formula; symmetry; case; functional; remark; result
polar o-phase (Pca21) ZrO2 containing uncompensated O vacancies at a site concentration of 1.56%; -; (001) thin film, ε_biaxial = -2%, Zr32O63 supercell, coherent switching via Pbcm with oxygen passing through the cation layers; DFT-r2SCAN; not checked against measurements; "switching barrier 119.2 meV per formula unit; energy of the reversed state relative to the start, with the dopants left in place 0.1 meV per formula unit; spontaneous polarization (half the charge switched along c) 65.0 μC/cm²"
amorphous mixed oxide of indium, gallium and zinc in the atomic proportions 3:2:1; -; "Zn atom (bonded to 5 O; 3.95 Å from the defect) at an O vacancy with one H 6.8 Å away (charge +1; as H on metal; the missing O was bonded to 2 In, 1 Ga and 1 Zn; the metals nearest to the vacant site are Zn at 1.9 Å, In at 1.9 Å, Ga at 2.3 Å, In at 2.5 Å and In at 3.4 Å)"; DFT-r2SCAN; "not checked against measurements; a learned potential made the glass; includes a lasting rearrangement of the glass; without the cell's charged background, about 0.2 eV higher per unit of positive charge; with the core hole its sign may differ"; "initial-state Zn 1s binding-energy shift (relative to its element's mean in the defect-free film) -0.20 eV; initial-state Zn 1s binding-energy shift (relative to the same atom without the defect) 0.14 eV"
wurtzite GaN alloyed with Ca and Zr at 16.7% and 16.7% of the cation sites, respectively; -; (0001) epitaxial film, -2% biaxial strain, alloy modeled by one Ga32Ca8Zr8N48 SQS; DFT (LDA); not checked against measurements; longitudinal sound speed along c at open circuit 6.95 km/s
clean monoclinic ZrO2(001); -; ordered monolayer of the thiol C8H18S (R-SH → RS* + H*, R = octyl, H* on a surface anion); r2SCAN+rVV10 on rev-vdW-DF2 geometries; "this kind of calculation missed its lab check; at one density or more, includes a rearrangement of the surface"; packing density with the lowest energy per molecule (out of 2.48 and 3.73) 3.73 molecules/nm²
IrAl (CsCl prototype), Σ3 (111)[1-10] symmetric tilt grain boundary, Co on Al site; -; solute at its minimum-energy site, area per solute 0.62 nm²; DFT-r2SCAN; -; "shortest Co-Ir distance from the solute 2.75 Å; shortest Co-Al distance from the solute 3.09 Å; Bader charge of the Co solute 0.57 e; Hirshfeld magnetic moment of the Co solute 2.12 μB; Voronoi volume of the Co solute 17.2 Å³"
interstitial oxygen in amorphous indium gallium zinc oxide (In:Ga:Zn = 1:4:1); -; site hosting a peroxo group at defect charge 0, one O having Ga and In neighbors at 1.94 and 2.22 Å respectively, its partner two Ga at 1.93 and 2.27 Å; DFT-HSE06; "a learned potential made the glass; not checked against measurements, and a related check on crystals missed; one site in one model"; transition level above valence band (0/-2) 1.41 eV
HCOOH* → HCO* + OH* on CH2CHCH2/Rh(211) (CH2CHCH2 precoverage = 2.8 nm⁻²); -; in-plane cell area 1.07 nm²; RPBE//rev-vdW-DF2; "not checked against measurements; an adsorbed state may be short-lived"; reaction energy (each species adsorbed separately) -0.05 eV
bare Mo(110) surface; -; "band of the C-H stretch of CH3 bonded to two Mo and Pt (the 2nd highest in wavenumber of 3 such; one mode per cell) at the reacting site after the step Pt(MeCp)Me3 → Pt(MeCp)Me2* + Me*, in-plane cell area of 1.1 nm²"; rev-vdW-DF2; "other bonds also changed, which the equation doesn't show; the product may have lower forms"; mean length of the stretching bonds 1.114 Å
β-Ga2O3; C2/m; Fe on Ga's site next to In on Ga's site, charge +1, spin 2, on the Ga site with 6 O at a mean 2.00 Å and the Ga site with 6 O at a mean 2.00 Å, about C1 symmetry, nucleus: In with 6 O at 2.06 to 2.21 Å, part of the defect, 3.12 Å from the atom with the most spin; DFT-HSE06; the ground state is unsure; "quadrupole coupling eQVzz/h of ¹¹⁵In 168 MHz; field-gradient asymmetry η 0.30; net spin on the atom (in its Voronoi cell) 0.004 electrons; net s spin on the atom (in its PAW sphere) 0.003 electrons; net p spin on the atom (in its PAW sphere) 0.002 electrons"
regular Si atom (as a self-trapping site) near the interface of HfO2/SiO2 on Si(110); -; in amorphous SiO2, 2.4 Å from interface 1 (SiO2 on the top Si(110) surface), site bonded to 4 O; TASK; "one site in one model; shallow levels aren't counted"; stable charge across the gap of Si 0.00 e
bare Cu(111) surface; -; "band of the bend of CH bonded to two C and Cu (the 7th highest in wavenumber of 8 such; 2 modes per cell) at the reacting site after the step RuCp2 → Ru(C5H5)* + C5H5*, in-plane cell area of 0.9 nm²"; rev-vdW-DF2; "not checked against measurements; the product may have lower forms"; infrared intensity (per cell, field normal to the surface) 23 km/mol
RuSi; Pm-3m, no. 221; Ca solute, chemical potentials bounded by the elemental phases or spontaneous vacancy formation, competing compounds not considered; DFT-r2SCAN; "this method missed its lab check; may not be converged with the cell's size; this route is in doubt"; "equilibrium activation energy of diffusion by Ru vacancies, from its most stable site (Ru-rich) 6.47 eV; equilibrium activation energy of diffusion by Si vacancies, from its most stable site (Ru-rich) 2.70 eV; equilibrium activation energy of diffusion by Ru vacancies, from its most stable site (Si-rich) 5.65 eV; equilibrium activation energy of diffusion by Si vacancies, from its most stable site (Si-rich) 2.97 eV"
gas-phase abstraction Ru(C2H5)Cp(CO)2 + O → Ru(CH3CH)Cp(CO)2 + OH; -; -; PBE0-D3(BJ) on a saddle from the learned potential OrbMol-v2; "not checked against measurements; DFT didn't confirm this saddle"; transition-state electronic energy relative to the separated reactants (triplet path, step 2 of 2) -37.6 kJ/mol
α-cristobalite SiO2(101) surface with 4.9 single silanol groups per nm²; -; band of the antisymmetric N-H stretch of NH2 bonded to Hf (one mode per cell) at the reacting site after the step O-HfBr3* + NH3 → O-HfBr2(NH2)* + HBr (earlier: HfBr4 binds at O-H and loses Br as HBr), in-plane cell area of 1.6 nm²; HSE06-D3(BJ); the product may have lower forms; mean length of the stretching bonds 1.012 Å
initially bare 4H-SiC(11-20) after adsorption of 7.5 S per nm²; -; reaction H2S(g) → S(surface) + H2(g), surface area of 1.07 nm² per cell; RPA@PBEsol//r2SCAN+rVV10; r2SCAN+rVV10 missed its lab check on metals; mean reaction energy (from zero up to this coverage) -1.32 eV
cubic Y2O3; Ia-3; F on O's site, net spin 0 μB at charge +1 and 1 μB at charge 0; DFT-r2SCAN; "the host also self-traps holes; such barriers missed their lab check, and real ones can be far lower"; classical capture barrier from the configuration-coordinate curves (hole capture at charge 0) 1.95 eV